Simulation summary

FeB2 [Pnma]
functional: PBEsol
density: 6.10 g/cm^3
signed distance to the hull of all other phases (positive above): -69 meV atom⁻¹

trigonal CaY3Mg8 [No. 156]
functional: r2SCAN
density: 2.62 g/cm^3
signed distance to the hull of all other phases (positive above): 8 meV atom⁻¹
cohesion energy: 2.46 eV atom⁻¹
electronic density of states at the Fermi level N(E_F): 0.76 per eV per atom

V20Si4C7P [Cmm2]
functional: r2SCAN
density: 5.96 g/cm^3
signed distance to the hull of all other phases (positive above): 43 meV atom⁻¹
cohesion energy: 5.89 eV atom⁻¹
electronic density of states at the Fermi level N(E_F): 0.41 per eV per atom

rhombohedral RbLaSe2 [No. 166]
functional: r2SCAN+rVV10
density: 4.70 g/cm^3
signed distance to the hull of all other phases (positive above): -143 meV atom⁻¹
cohesion energy: 4.69 eV atom⁻¹

Rh3CuZn4 [I4/mmm]
functional: r2SCAN
density: 10.05 g/cm^3
signed distance to the hull of all other phases (positive above): -2 meV atom⁻¹
cohesion energy: 3.68 eV atom⁻¹
electronic density of states at the Fermi level N(E_F): 0.25 per eV per atom

HoNiHg [P-62m]
functional: r2SCAN
density: 12.25 g/cm^3
signed distance to the hull of all other phases (positive above): 64 meV atom⁻¹
electronic density of states at the Fermi level N(E_F): 0.75 per eV per atom

monoclinic SrSb2 [No. 12]
functional: r2SCAN+rVV10
density: 5.42 g/cm^3
signed distance to the hull of all other phases (positive above): 109 meV atom⁻¹
cohesion energy: 3.22 eV atom⁻¹
electronic density of states at the Fermi level N(E_F): 0.33 per eV per atom

cubic ordered Cd0.125Zn0.875Se [No. 216]
functional: r2SCAN+rVV10
density: 5.39 g/cm^3
signed distance to the hull of all other phases (positive above): 11 meV atom⁻¹
cohesion energy: 2.97 eV atom⁻¹

rhombohedral Ge4Sb2Te7
functional: r2SCAN+rVV10
density: 6.34 g/cm^3
signed distance to the hull of all other phases (positive above): 27 meV atom⁻¹
cohesion energy: 3.09 eV atom⁻¹
measured: density 6.408 g/cm³ (trigonal, calculated from lattice parameters)

orthorhombic Ga3O3N [No. 44]
functional: r2SCAN
density: 6.28 g/cm^3
signed distance to the hull of all other phases (positive above): 84 meV atom⁻¹
cohesion energy: 4.71 eV atom⁻¹

ZrVP [Pnma]
functional: r2SCAN
density: 6.27 g/cm^3
signed distance to the hull of all other phases (positive above): -120 meV atom⁻¹
cohesion energy: 5.80 eV atom⁻¹
electronic density of states at the Fermi level N(E_F): 0.44 per eV per atom

tetragonal Sr2Nb8O11 [No. 139]
functional: r2SCAN
density: 6.53 g/cm^3
signed distance to the hull of all other phases (positive above): 50 meV atom⁻¹
cohesion energy: 6.62 eV atom⁻¹
electronic density of states at the Fermi level N(E_F): 0.34 per eV per atom

tetragonal CuHg2AlS4 [No. 82]
functional: r2SCAN
density: 5.90 g/cm^3
signed distance to the hull of all other phases (positive above): 16 meV atom⁻¹
cohesion energy: 3.12 eV atom⁻¹

monoclinic Rh4GeAs3 [No. 6]
functional: r2SCAN
density: 9.53 g/cm^3
signed distance to the hull of all other phases (positive above): 7 meV atom⁻¹
cohesion energy: 4.85 eV atom⁻¹
electronic density of states at the Fermi level N(E_F): 0.40 per eV per atom

NbS3-I
functional: r2SCAN+D4
density: 4.05 g/cm^3
signed distance to the hull of all other phases (positive above): 19 meV atom⁻¹
measured: density 4.143 g/cm³ (distorted ZrSe3 type)

monoclinic Sr2SiTe2S2 [No. 11]
functional: r2SCAN+rVV10
density: 4.39 g/cm^3
signed distance to the hull of all other phases (positive above): -11 meV atom⁻¹
cohesion energy: 4.37 eV atom⁻¹

orthorhombic ordered TiGa1.5Al0.5 [No. 65]
functional: r2SCAN
density: 5.96 g/cm^3
signed distance to the hull of all other phases (positive above): 5 meV atom⁻¹
cohesion energy: 4.05 eV atom⁻¹
electronic density of states at the Fermi level N(E_F): 0.36 per eV per atom

ThCu4Au [F-43m]
functional: PBEsol
density: 12.40 g/cm^3
signed distance to the hull of all other phases (positive above): -21 meV atom⁻¹
electronic density of states at the Fermi level N(E_F): 0.51 per eV per atom

triclinic K4UO5 [No. 2]
functional: r2SCAN
density: 4.39 g/cm^3
signed distance to the hull of all other phases (positive above): -42 meV atom⁻¹
cohesion energy: 4.78 eV atom⁻¹

cubic Mg2IrAl [No. 216]
functional: r2SCAN
density: 7.15 g/cm^3
signed distance to the hull of all other phases (positive above): 127 meV atom⁻¹
cohesion energy: 3.97 eV atom⁻¹
electronic density of states at the Fermi level N(E_F): 0.39 per eV per atom

Na5Hf2F13 [C2/m]
functional: r2SCAN
density: 4.55 g/cm^3
signed distance to the hull of all other phases (positive above): -14 meV atom⁻¹
cohesion energy: 5.08 eV atom⁻¹

LaAgF4 [P4/mmm]
functional: r2SCAN
density: 5.61 g/cm^3
signed distance to the hull of all other phases (positive above): 58 meV atom⁻¹
cohesion energy: 5.05 eV atom⁻¹

Zr3InS [Cmcm]
functional: r2SCAN
density: 6.61 g/cm^3
signed distance to the hull of all other phases (positive above): 8 meV atom⁻¹
cohesion energy: 5.44 eV atom⁻¹
electronic density of states at the Fermi level N(E_F): 0.58 per eV per atom

rhombohedral ZnAl [No. 166]
functional: r2SCAN+D4
density: 5.10 g/cm^3
signed distance to the hull of all other phases (positive above): 24 meV atom⁻¹
electronic density of states at the Fermi level N(E_F): 0.28 per eV per atom

cubic ordered Mg0.0625Cd0.9375O [No. 229]
functional: HSE06
density: 7.96 g/cm^3
signed distance to the hull of all other phases (positive above): 16 meV atom⁻¹

In2Ti2O7 [Fd-3m]
functional: r2SCAN
density: 5.91 g/cm^3
signed distance to the hull of all other phases (positive above): 111 meV atom⁻¹
cohesion energy: 5.64 eV atom⁻¹

orthorhombic TbAl4 [No. 74]
functional: r2SCAN
density: 4.70 g/cm^3
signed distance to the hull of all other phases (positive above): 13 meV atom⁻¹
electronic density of states at the Fermi level N(E_F): 0.25 per eV per atom
measured: TbAl4 (phase not stated): density 4.661 g/cm³ (X-ray density)

tetragonal AgBiOSe [No. 129]
functional: r2SCAN+rVV10
density: 9.12 g/cm^3
signed distance to the hull of all other phases (positive above): -9 meV atom⁻¹
cohesion energy: 3.57 eV atom⁻¹

orthorhombic BaY2S4 [No. 62]
functional: r2SCAN+rVV10
density: 4.13 g/cm^3
signed distance to the hull of all other phases (positive above): -78 meV atom⁻¹
cohesion energy: 5.83 eV atom⁻¹
measured: density 4.1 g/cm³ (CaFe2O4 type, pycnometry)

orthorhombic Nb3Ir5 [No. 38]
functional: r2SCAN
density: 16.75 g/cm^3
signed distance to the hull of all other phases (positive above): 54 meV atom⁻¹
cohesion energy: 7.45 eV atom⁻¹
electronic density of states at the Fermi level N(E_F): 0.60 per eV per atom

monoclinic LaCO [No. 12]
functional: r2SCAN
density: 5.34 g/cm^3
signed distance to the hull of all other phases (positive above): 34 meV atom⁻¹
cohesion energy: 6.92 eV atom⁻¹

tetragonal RbAlF4 [No. 127]
functional: r2SCAN+rVV10
density: 3.89 g/cm^3
signed distance to the hull of all other phases (positive above): -28 meV atom⁻¹
cohesion energy: 5.05 eV atom⁻¹